Calculated properties

Calculations on V on Nb's site at the coherent twin boundary on (112) in Nb (Im-3m) (after sliding sideways from the ideal structure) with r2SCAN yield a Bader charge of V (on the site nearest the fault plane) of 0.24 e, a distance from V to its nearest atom (on the site nearest the fault plane) of 2.77 Å, a Bader charge of V (far from the fault) of 0.24 e, a distance from V to its nearest atom (far from the fault) of 2.827 Å and a relaxation volume (far from the fault) of -3.4 Å³.
With PBEsol, we obtain for decohesion at a (0001) layer of vanadium atoms substituting for cobalt in hexagonal Co (P6₃/mmc) (4.78 V atoms/nm² (1 per 4 primitive in-plane cells), charge-neutral supercell, cleavage plane between atomic layers 1.98 Å apart, V in the crystal prior to cleavage) a Bader charge of V of 0.96 e, a shortest V-Co distance of 2.458 Å, a magnetic moment of V of 0.89 μB and an expansion normal to the sheet of 0.03 Å.
With r2SCAN, we obtain for V on Ru's site in amorphous Ru50Ta50 (mean over sites) (remark: a learned potential made the glass) a Bader charge of V of 0.78 e, a Bader volume of V of 10.6 Å³, a magnetic moment of V of 0.3 μB and a distance from V to its nearest atom of 2.38 Å.
With r2SCAN, we obtain for V substituting for Ni at the (112) antiphase boundary in cubic NiAl (Pm-3m) (R = 1/2[11-1]) a Bader charge of V (on the site nearest the fault plane) of 0.39 e, a distance from V to its nearest atom (on the site nearest the fault plane) of 2.493 Å, a Bader charge of V (far from the fault) of 0.04 e, a distance from V to its nearest atom (far from the fault) of 2.556 Å and a relaxation volume (far from the fault) of 6.4 Å³.
With r²SCAN+rVV10, we obtain for one V atom on free-standing monolayer 1H-MoS2 with a vacancy of one Mo and all its six S neighbours (where it lands) a Bader charge of V of 0.82 e, a Hirshfeld moment of V of 2.52 μB, a net spin moment of 1 μB and a shortest V-Mo distance of 3.00 Å.
Calculations on V interstitial in a-SiO₂ (q = +1, average of the lowest-energy sites of the cells) with r2SCAN (remark: a learned potential made the glass) yield a Bader charge of V of 0.95 e and a net spin moment of 4 μB.
Calculations on single V adatom on a free-standing pristine hexagonal SiO₂ bilayer (adsorbed state, relaxed) with r²SCAN+rVV10 yield a Bader charge of V of 0.13 e, a Hirshfeld moment of V of 4.66 μB, a net spin moment of 5 μB and a shortest V-O distance of 2.29 Å.
With r2SCAN, we obtain for V on Au's site at the top of the slip by 1/6[11-2] on (111) in Au (Fm-3m) a Bader charge of V (on the site nearest the fault plane) of 1.26 e, a distance from V to its nearest atom (on the site nearest the fault plane) of 2.822 Å, a Bader charge of V (far from the fault) of 1.26 e, a distance from V to its nearest atom (far from the fault) of 2.877 Å and a relaxation volume (far from the fault) of -1.8 Å³.
Calculations on V interstitial in a-WN (inserted into the largest voids, then relaxed, average over sites) with r2SCAN (remark: a learned potential made the glass) yield a Bader charge of V (at rest) of 1.48 e, a Bader volume of V (at rest) of 9.0 Å³, a magnetic moment of V (at rest) of 0.8 μB and a distance from V to its nearest atom (at rest) of 1.96 Å.
Calculations on V solute atom at an Ru lattice site, coherent TB on (111), in cubic Ru (Fm-3m) with r2SCAN yield a Bader charge of V (on the site nearest the fault plane) of 1.18 e, a distance from V to its nearest atom (on the site nearest the fault plane) of 2.638 Å, a Bader charge of V (far from the fault) of 1.16 e, a distance from V to its nearest atom (far from the fault) of 2.673 Å and a relaxation volume (far from the fault) of -0.3 Å³.
With r²SCAN+rVV10, we obtain for single V atom on suspended h-BN monolayer with a tetravacancy centred on one N whose 6 edge atoms are substituted by O (adsorbed state, relaxed) a Bader charge of V of 0.20 e, a Hirshfeld moment of V of 4.47 μB, a net spin moment of 5 μB and a shortest V-O distance of 2.19 Å.
Calculations on cleavage through a sheet of V on Cu sites in the (111) plane of Cu (Fm-3m) (4.52 V per nm² or 1 per 4 primitive cells of the plane, neutral cell, cut between atomic planes 2.06 Å apart, with V on the relaxed surface after cleaving) with r2SCAN yield a Bader charge of V of 0.89 e, a shortest V-Cu distance of 2.542 Å, a height of V above the outermost host atom of 0.28 Å and a magnetic moment of V of 2.21 μB.